Calculated properties

r2SCAN gives Cr2 Tc2 Ti3 (R-3m, rhombohedral) a shear modulus of 77 GPa and a Young's modulus of 196 GPa.
r2SCAN predicts that NaB6 (Pm-3m) has a density of 2.04 g/cm³, an energy above competing phases of 36 meV/atom and a states at Fermi level of 0.15 per eV per atom. In experiments on NaB6 (phase not stated), the density is 2.12 g/cm³ (300 K, pycnometric).
derived from HSE06, and from the study of self-trapping (r2SCAN, with the carrier's self-interaction removed), with any spin-orbit correction predicts that F8 Ga4 H3 O4 Rb1 (P1, triclinic) has a calculated band gap, with any spin-orbit shift, less the depth of the self-trapped hole's level of 1.78 eV.
r2SCAN gives C5 Hf1 Ta2 Yb2 (P2/m, monoclinic) a volume of 12.9 Å³ per atom.